Computed values

According to HISS, a vacancy of O in alpha-quartz GeO2 [P3121] (net spin 1 μB at charge +1 and 0 μB at charge 0, in a metastable form at charge 0) (remark: one charge is never the lowest (negative U)) has a ΔQ (+1/0) of 4.18 amu^½ Å and a largest atomic displacement between the +1 and 0 charge states of 0.40 Å.
According to r2SCAN ΔSCF, Ti on Hf's site next to a vacancy of Hf in HfSiO4 [I41/amd] (charge -2, atom: O with 1 O at 1.49 Å, 1 Si at 1.71 Å and 1 Hf at 2.32 Å, 2.3 Å from the defect) (remark: such values missed their lab check) has an E_B(O 1s) − E_B(O 1s, perfect crystal) of 1.83 eV, an initial-state term of ΔE_B(O 1s) (defective minus perfect crystal) of 2.06 eV and a final-state term of the O 1s CLS (referenced to the defect-free bulk) of -0.23 eV.
At the HSE06 level, the Sn_Si–C_Si complex in alpha-quartz SiO2 [P3221] (lowest-energy structure taken separately for each charge) (remark: the supercell may bias an open shell's anisotropy; not checked against measurements) shows a shift of the defect formation energy on -1.5% hydrostatic volume change, q = +1, Fermi level pinned at the valence band maximum of -5 meV, a shift of the defect formation energy on +1.5% hydrostatic volume change, q = +1, Fermi level pinned at the valence band maximum of 13 meV, a formation energy at -2% (001) biaxial strain relative to the unstrained crystal, charge state +1, Fermi level at the valence band maximum of -60 meV, a formation energy at +2% (001) biaxial strain relative to the unstrained crystal, charge state +1, Fermi level at the valence band maximum of 76 meV, a ΔE_form (-1% strain, uniaxial stress ∥ [100], q = +1, E_F at VBM, most stable orientation) of -86 meV and a ΔE_form (+1% strain, uniaxial stress ∥ [100], q = +1, E_F at VBM, most stable orientation) of -15 meV.
At the optB88-vdW//rev-vdW-DF2 level, the reaction Si2H6* + Cl* → SiH3SiH2* + HCl* on Si/Ti-terminated C54-TiSi2(131) (axes a < b < c) (remark: the same calculation in rev-vdW-DF2 missed its lab check; only an estimate, as no saddle converged; a reactant or product has no intact minimum) shows an activation energy relative to the separately adsorbed reactants of 2.28 eV.
According to r2SCAN, the Va_O–Ca_La complex in rhombohedral perovskite LaAlO3 (charge +1, atom: Al with 5 O at 1.77 to 1.87 Å, 2.1 Å from the defect) has a ground-state Bader charge of Al of 2.48 e and a shift in the QTAIM atomic charge of Al from its value in the defect-free crystal of -0.04 e.
At the r2SCAN+rVV10 level, interfacial Mn replacing Ni in the CSL-matched interface of NiAl(110) with a two-layer graphene stack (one solute atom in 1.04 nm², cells matched 9:20 at the surfaces, in-plane twist 30°, graphene strains 0.8% and -1.2%) (remark: the same calculation in r2SCAN missed its lab check; an idealized interface, with no sites tried inside the graphene) shows a Rice-Wang ΔW_sep per solute, solute retained on the cleaved NiAl surface (< 0 embrittling) of 0.01 eV and a change in work of separation per unit area, solute on the NiAl fracture surface of 0.00 J m⁻².
According to harmonic transition-state theory on r2SCAN+rVV10//rev-vdW-DF2, the reaction CoCp(CO)2* → Co(cyclo[CCHCHCHCH])(CO)2* + H* on Co/Si-terminated CoSi(100) precovered with 6.4 Cl per nm² (1.56 nm² cell) (remark: the same calculation in rev-vdW-DF2 missed its lab check on clean surfaces' barriers; the surface itself rearranges; the energy of spin polarization is rev-vdW-DF2's; the layer rearranges into a higher form than its reference, and a lower one may exist; the slab's lower magnetic state isn't used; may be too fast, as any rise to the separated fragments isn't counted) has a log10 of the forward rate coefficient in s⁻¹ at 200 °C of 6.0, a log10 of the forward rate coefficient in s⁻¹ at 300 °C of 7.2 and a log10 of the forward rate coefficient in s⁻¹ at 400 °C of 8.0.
According to r2SCAN, H_i in zinc-blende GaP [F-43m] (overall spin moment 1 μB when the defect charge is 0, 0 μB when it is -1, metastable arrangement when it is -1) (remark: one charge is never the lowest (negative U); this method missed its lab check) has a trap level E_t − E_v (-1/0) of 1.33 eV and a trap depth E_c − E_t (-1/0) of 0.52 eV.
According to rev-vdW-DF2//r2SCAN+rVV10, the removal of one surface atom as CH4(g) on H-terminated 4H-SiC(000-1) (one H per top C atom) after adsorption of 12.2 H per nm² (surface area of 0.98 nm² per cell) (remark: not checked against measurements; a rebuilt layer, which a real surface needn't reach; an upper bound; on the hexagonally stacked one of this polytype's two terraces) has an E_removal (easiest site found, any ligands from the surface) of 3.39 eV.
According to PBEsol on HSE06 geometries, Hf on In's site next to a vacancy of In in bixbyite In2O3 [Ia-3] (charge -1, spin 1/2, on the In site with 6 O at a mean 2.18 Å and the In site with 6 O at a mean 2.19 Å, about C1 symmetry, nucleus: O with 4 In at 2.14 to 2.27 Å, 2.67 Å from the atom with the most spin) (remark: this charge is never the stable one) has a ¹⁷O hyperfine coupling (A_xx + A_yy + A_zz)/3 of -0.72 MHz, a ¹⁷O anisotropic HFCC A_aniso (A∥ = A_iso + 2A_aniso) of -10.5 MHz, a ¹⁷O quadrupolar coupling constant C_Q of 1.77 MHz and a ∫(ρ↑ − ρ↓) dV over the atom's Voronoi cell of 0.062 electrons.
According to r2SCAN, an O atom (of a hydroxyl; neighbours Ga at 1.97 Å (which has 4 O), In at 2.34 Å (5 O), In at 2.64 Å (6 O); H at 0.986 Å; 0.99 Å from the defect) at an O vacancy holding two H (charge +2; as one H on metal and a hydroxyl; the missing O was bonded to 2 In and 2 Ga; nearest metals Ga at 1.8 Å, In at 2.4 Å, Ga at 2.4 Å, In at 2.4 Å and Ga at 3.4 Å) in amorphous indium gallium oxide with an atomic In:Ga ratio of 3:1 (remark: such values missed their lab check; a learned potential made the glass; the sign means little, as η is near 1) has an electric quadrupole coupling constant C_Q of the O-17 nucleus of 5.11 MHz and an EFG tensor asymmetry of 0.98.
According to LAK + defect scattering theory, the Va_Al–N_i complex in Al2Ca intermetallic [Fd-3m] (in a hole beside the vacant site) (remark: not checked against measurements; another form may be the real one; another form has nearly the same energy) has a residual resistivity per atomic percent in the dilute limit of 28.3 μΩ cm per at.%.
At the r2SCAN level, La migration by the vacancy mechanism in IrAl [Pm-3m] (on Al's site, paired with a vacancy of Al) (remark: not checked against measurements; the ideal crystal is unstable in this method) shows a solute–vacancy binding energy (positive = attractive) of 0.31 eV.
According to r2SCAN, Ba/Ta co-substituted Pca2₁ Hf0.5Zr0.5O2 (Ba on 3.12% of cation sites, Ta on 6.25% of cation sites) (fully relaxed (zero stress), one Zr15Hf14Ta2BaO64 SQS realization, single ferroelectric domain, Voigt axes 1 ∥ long lattice vector and 3 ∥ P counted from fluorite) (remark: not checked against measurements) has an elastic stiffness constant C44 of 85 GPa, an elastic stiffness constant C55 of 81 GPa and an elastic stiffness constant C66 of 119 GPa.
According to ωB97M-V//ωB97X-D3(BJ), gaseous Co(NO) (name: nitrosylcobalt) (remark: not checked against measurements; a ground state's spin is unsure; spin-contaminated; lacks the spin-orbit correction) has an EA (vertical) of 1.20 eV.
According to transition-state theory on r2SCAN+rVV10 with PBEsol's prefactor, a single Ru adatom at a B step of stepped Ru(0001) (triangular microfacet, every third step-edge site being Si) (remark: this method missed its lab check on barriers; the program warned about an electronic state; functionals disagree on its spin; the slab's magnetism may be an artefact; the added element's arrangement is assumed) has a rate constant k(25 °C) per path for hops along the step's lower edge of 1.5 s⁻¹, a rate constant k(100 °C) per path for hops along the step's lower edge of 400 s⁻¹, a rate constant k(250 °C) per path for hops along the step's lower edge of 230000 s⁻¹ and a rate constant k(400 °C) per path for hops along the step's lower edge of 7.6e+06 s⁻¹.
At the HSE06 + transition-state theory with a kT/h prefactor level, an O vacancy near the interface of GeO2 on Ge(001) (1.9 Å into the amorphous GeO2 from interface 1, total charge 0, reaction: Ge-Ge + HF → Ge-F + H-Ge) (remark: one path at one site in one model; not checked against measurements) shows a log10(k_forward [s⁻¹]), ZPE included, at 125 °C of -8.8 and a log10(k_forward [s⁻¹]), ZPE included, at 400 °C of 0.3.
According to r2SCAN ΔSCF on r2SCAN+rVV10 geometries, a Si atom (in C3H9Si; bonded to 3 C, and to O of the surface) of reacted SiMe3Cl (split into C3H9Si (on O and Y) and Cl (on Y)) on bare bixbyite Y2O3(111) (coverage 0.52 per nm²) (remark: not checked against measurements; other products may be lower) has a Si 2p3/2 XPS chemical shift vs. Si bonded to 3 C and one Cl in gas-phase TMCS of -1.21 eV, an initial-state part of the Si 2p3/2 shift relative to Si bonded to 3 C and Cl in gaseous SiMe3Cl of -0.30 eV and a ΔBE_FS(Si 2p3/2) vs. Si bonded to 3 C and Cl in gas-phase (CH3)3SiCl of -0.91 eV.
At the PBEsol level, a kink in the [001]-oriented step on the (110) surface of W [Im-3m] (W atom with coordination number 12 (cutoff 3.28 Å) on the unreconstructed (14 7 -1) vicinal surface, kink spacing 11.0 Å, terrace width 6.7 Å) shows a z − z_bulk (z along the outward normal of the vicinal surface) of 0.03 Å, a mean bond-length relaxation (d − d_bulk)/d_bulk of -0.4 % and an occupied d-band center relative to the Fermi level of -2.69 eV.
According to r2SCAN, Ge diffusion within the Σ5 symmetric tilt grain boundary with (210) boundary plane and [001] tilt axis in fcc Ir (remark: this method missed its lab check) has a diffusion activation energy along [001], including any defect formation of 2.38 eV, a diffusion activation energy along [1-20], including any defect formation of 3.16 eV, an activation energy difference relative to bulk diffusion, along the easiest direction of -1.11 eV and a minimum Q_gb plus segregation energy, relative to lattice diffusion of -2.36 eV.
According to r2SCAN, V on Ta's site in amorphous Ta40W35Si25 (mean over sites) (remark: a learned potential made the glass) has an electrons lost by V according to Bader charge analysis of 0.80 e, an atoms-in-molecules (AIM) volume of V of 11.0 Å^3, a μ(V) of 0 μ_B and a distance between V and the closest atom of 2.44 Å.
At the r2SCAN level, SrF2 [Fm-3m] (fluorite-type structure, in tension along [100], other stresses relaxed) shows an ε_trans (⊥ load, ⊥ [010]) at ε_axial = +15% of -3.2 %.
At the rev-vdW-DF2 level, an ordered monolayer of the alkyne C12H5F17 (C-H* + R-C≡CH → C-CH=CHR*, R = 1H,1H,2H,2H-perfluorodecyl) on H-terminated (111) face of diamond, one H on every top C atom (surface density 3.04 molecules per nm², 1 in each cell) (remark: this kind of calculation missed its lab check; such changes were mostly too negative) shows a work function shift ΔΦ on coating (vacuum-level step, excluding band bending) of 0.52 eV.
According to r2SCAN, an In atom (neighbours O at 2.07, 2.16, 2.18 and 2.31 Å; nearest metal Ga at 2.85 Å; 5.14 Å from the defect) with the most spin in its sphere at an O vacancy holding one H (charge 0; as H on metal; the missing O was bonded to 1 In, 1 Ga and 2 Zn; nearest metals Zn at 2.0 Å, Zn at 2.0 Å, Ga at 2.5 Å, In at 2.6 Å and Ga at 3.3 Å) in InGaZnO4 in the amorphous state (remark: not checked against measurements; a learned potential made the glass; this method's Ga and In couplings were 30 to 70% too small in two measured radicals; the isotropic part lacks core polarization; this form is never the stable one in HSE06) has a ¹¹⁵In isotropic hyperfine coupling constant of 3184 MHz, a ¹¹⁵In A-tensor principal value (smallest by absolute value) of 3104 MHz, an intermediate-magnitude principal value of the ¹¹⁵In hyperfine tensor of 3107 MHz and a largest-magnitude principal value of the ¹¹⁵In hyperfine tensor of 3343 MHz.